Calculated properties

compound & symmetry & system & theory & result \\
\hline
V4Fe7RhSi4 & P-43m & - & PBEsol+DMFT & largest persistent d-electron local moment in the paramagnet 0.650 Bohr magnetons; maximum equal-time d-shell moment 1.777 Bohr magnetons; effective mass enhancement 1.833 \\
cubic ZrFe₄Hf & F4̄3m & -2% uniaxial strain along [001] & PBEsol+DMFT & largest persistent d-electron local moment in the paramagnet 0.750 Bohr magnetons; maximum equal-time d-shell moment 1.937 Bohr magnetons; effective mass enhancement 1.893 \\
tetragonal AlFe₂S₂ & I4/mmm & - & PBEsol+DMFT & largest persistent d-electron local moment in the paramagnet 0.194 Bohr magnetons; maximum equal-time d-shell moment 1.796 Bohr magnetons; effective mass enhancement 1.323 \\
tetragonal Co₂LaGe₂ & I4/mmm & - & PBEsol+DMFT & largest persistent d-electron local moment in the paramagnet 0.279 Bohr magnetons; maximum equal-time d-shell moment 1.435 Bohr magnetons; effective mass enhancement 1.409 \\
tetragonal CoPt₂Sc & P4/mmm & - & PBEsol+DMFT & largest persistent d-electron local moment in the paramagnet 1.301 Bohr magnetons; maximum equal-time d-shell moment 1.730 Bohr magnetons; effective mass enhancement 3.419 \\
triclinic MoV₂Se₆ & P1̄ & - & PBEsol+DMFT & largest persistent d-electron local moment in the paramagnet 0.487 Bohr magnetons; maximum equal-time d-shell moment 1.895 Bohr magnetons; effective mass enhancement 1.364 \\
trigonal Y₂Ti₆N & P3̄m1 & - & PBEsol+DMFT & largest persistent d-electron local moment in the paramagnet 0.192 Bohr magnetons; maximum equal-time d-shell moment 1.639 Bohr magnetons; effective mass enhancement 1.234 \\
tetragonal Ni₃Pt₄Co & I4/mmm & at 1.5 GPa & PBEsol+DMFT & largest persistent d-electron local moment in the paramagnet 1.362 Bohr magnetons; maximum equal-time d-shell moment 1.830 Bohr magnetons; effective mass enhancement 2.012 \\
cubic Ti₃Si & Fm3̄m & - & PBEsol+DMFT & largest persistent d-electron local moment in the paramagnet 0.698 Bohr magnetons; maximum equal-time d-shell moment 1.738 Bohr magnetons; effective mass enhancement 1.520 \\
trigonal NbTa₅ & P3̄m1 & - & PBEsol+DMFT & largest persistent d-electron local moment in the paramagnet 0.137 Bohr magnetons; maximum equal-time d-shell moment 1.732 Bohr magnetons; effective mass enhancement 1.020 \\
orthorhombic CoYSm & Immm & - & PBEsol+DMFT & largest persistent d-electron local moment in the paramagnet 0.150 Bohr magnetons; maximum equal-time d-shell moment 1.424 Bohr magnetons; effective mass enhancement 1.146 \\
cubic Co₄IrTi & F4̄3m & +2.4% uniaxial strain along [001], other dimensions held & PBEsol+DMFT & largest persistent d-electron local moment in the paramagnet 0.644 Bohr magnetons; maximum equal-time d-shell moment 1.604 Bohr magnetons; effective mass enhancement 1.859 \\
rhombohedral AgCo₇Ta₄ & R3̄m & -3% uniaxial strain along [1-100] & PBEsol+DMFT & largest persistent d-electron local moment in the paramagnet 0.372 Bohr magnetons; maximum equal-time d-shell moment 1.512 Bohr magnetons; effective mass enhancement 1.431 \\
cubic GaRh₂Ti & Fm3̄m & - & PBEsol+DMFT & largest persistent d-electron local moment in the paramagnet 0.111 Bohr magnetons; maximum equal-time d-shell moment 1.516 Bohr magnetons; effective mass enhancement 1.152 \\
LuNiPb & P63mc & at 4 GPa & PBEsol+DMFT & largest persistent d-electron local moment in the paramagnet 0.121 Bohr magnetons; maximum equal-time d-shell moment 0.994 Bohr magnetons; effective mass enhancement 1.251 \\
hexagonal V₄C₂AsSe & P6̄m2 & - & PBEsol+DMFT & largest persistent d-electron local moment in the paramagnet 0.271 Bohr magnetons; maximum equal-time d-shell moment 1.822 Bohr magnetons; effective mass enhancement 1.277 \\
PrVO3 & Pm-3m & - & PBEsol+DMFT & largest persistent d-electron local moment in the paramagnet 1.442 Bohr magnetons; maximum equal-time d-shell moment 1.993 Bohr magnetons; effective mass enhancement 3.641 \\
orthorhombic Ni₃Pt₂Fe & Pmmm & at 4 GPa & PBEsol+DMFT & largest persistent d-electron local moment in the paramagnet 2.568 Bohr magnetons; maximum equal-time d-shell moment 2.794 Bohr magnetons \\
ilmenite nickel titanate & R3̄ & - & PBEsol+DMFT & largest persistent d-electron local moment in the paramagnet 1.855 Bohr magnetons; maximum equal-time d-shell moment 1.898 Bohr magnetons \\
tetragonal Pt₂Co₂Ir & P4/n & - & PBEsol+DMFT & largest persistent d-electron local moment in the paramagnet 0.960 Bohr magnetons; maximum equal-time d-shell moment 1.706 Bohr magnetons; effective mass enhancement 2.068 \\
cubic BiMnO₃ & Pm3̄m & - & PBEsol+DMFT & largest persistent d-electron local moment in the paramagnet 3.765 Bohr magnetons; maximum equal-time d-shell moment 3.909 Bohr magnetons \\
orthorhombic Ga₂RuHf & Cmcm & - & PBEsol+DMFT & largest persistent d-electron local moment in the paramagnet 0.100 Bohr magnetons; maximum equal-time d-shell moment 1.470 Bohr magnetons; effective mass enhancement 1.077 \\
wurtzite-stannite MnCu₂GeSe₄ & - & - & PBEsol+DMFT & largest persistent d-electron local moment in the paramagnet 4.794 Bohr magnetons; maximum equal-time d-shell moment 4.816 Bohr magnetons \\
rhombohedral iron(III) selenide & R3̄ & - & PBEsol+DMFT & largest persistent d-electron local moment in the paramagnet 1.016 Bohr magnetons; maximum equal-time d-shell moment 1.922 Bohr magnetons; effective mass enhancement 1.966 \\
ilmenite cadmium titanate & R3̄ & - & PBEsol+DMFT & largest persistent d-electron local moment in the paramagnet 0.016 Bohr magnetons; maximum equal-time d-shell moment 1.167 Bohr magnetons \\
cubic AuNi₄Hf & F4̄3m & - & PBEsol+DMFT & largest persistent d-electron local moment in the paramagnet 0.105 Bohr magnetons; maximum equal-time d-shell moment 1.014 Bohr magnetons; effective mass enhancement 1.555 \\
tetragonal AlNi₈ & I4/mmm & - & PBEsol+DMFT & largest persistent d-electron local moment in the paramagnet 0.221 Bohr magnetons; maximum equal-time d-shell moment 1.024 Bohr magnetons; effective mass enhancement 1.937 \\
Ta3Ir4Ti & P4/mmm & - & PBEsol+DMFT & largest persistent d-electron local moment in the paramagnet 0.091 Bohr magnetons; maximum equal-time d-shell moment 1.554 Bohr magnetons; effective mass enhancement 1.029 \\
orthorhombic Ni₄Co₃Fe & Immm & on the lattice of FePt3Ni4 & PBEsol+DMFT & largest persistent d-electron local moment in the paramagnet 2.696 Bohr magnetons; maximum equal-time d-shell moment 2.874 Bohr magnetons \\
orthorhombic PtCoMn₂ & Cmmm & on the lattice of Mn2CoNi & PBEsol+DMFT & largest persistent d-electron local moment in the paramagnet 0.974 Bohr magnetons; maximum equal-time d-shell moment 2.217 Bohr magnetons; effective mass enhancement 2.070 \\
hexagonal Pb₃Ni₂IrLa₃ & P6̄2m & -2.25% biaxial strain in the (0001) plane & PBEsol+DMFT & largest persistent d-electron local moment in the paramagnet 0.055 Bohr magnetons; maximum equal-time d-shell moment 1.000 Bohr magnetons; effective mass enhancement 1.105 \\
orthorhombic Ni₃Co₅ & Cmmm & - & PBEsol+DMFT & largest persistent d-electron local moment in the paramagnet 1.008 Bohr magnetons; maximum equal-time d-shell moment 1.674 Bohr magnetons; effective mass enhancement 2.564 \\